DFT results

formula & space group & method & transverse sound velocity v$_t$ of the polycrystalline aggregate [km/s] & elastic-constant Debye temperature T$_D$ [K] \\
\hline
YLu$_5$WO$_{12}$ & P1, triclinic & DFT (PBEsol) & 2.782 & 396.5 \\
TaNbSb2O10 & Amm2 & HISS & 2.740 & 358.4 \\
Tl$_2$PdF$_3$Br & Amm2, orthorhombic & DFT (PBEsol) & 1.071 & 128.0 \\
Fr$_2$Rb$_2$Cu$_3$AgTe$_4$ & Cm, monoclinic & PET-MAD-S 1.6 (machine-learned potential) & 1.639 & 167.6 \\
AgMgZn4 & P-6 & HSE06 hybrid DFT & 2.294 & 300.6 \\
In$_4$AlAsP$_4$ & R3m, rhombohedral & DFT (PBEsol) & 2.680 & 305.0 \\
MnFeB$_2$ & Imm2, orthorhombic & DFT (PBEsol) & 4.872 & 798.7 \\
HfSi2GeO8 & Cmmm & DFT (PBEsol) & 4.759 & 746.9 \\
Ag2InGaGeO6 & C2 & B3LYP & 2.440 & 337.4 \\
Cd$_3$PCl$_3$ & Pm, monoclinic & DFT (PBEsol) & 1.369 & 146.9 \\
InAl$_4$Sb$_5$ & I-4m2, tetragonal & DFT (PBEsol) & 2.434 & 259.2 \\
Ba$_4$ZrSnO$_8$ & Cmmm, orthorhombic & DFT (PBEsol) & 2.999 & 391.7 \\
Ru7Al2 & P-3m1 & DFT (PBEsol) & 2.865 & 402.4 \\
Sc$_3$Zr$_3$Ru$_3$Cu$_2$Pt & Imm2, orthorhombic & PET-OMat-S (machine-learned potential) & 2.368 & 306.1 \\
LuCN2F & Cmcm & DFT (PBEsol) & 2.863 & 424.7 \\
CaSe$_3$ & Pc, monoclinic & r2SCAN meta-GGA & 1.962 & 219.6 \\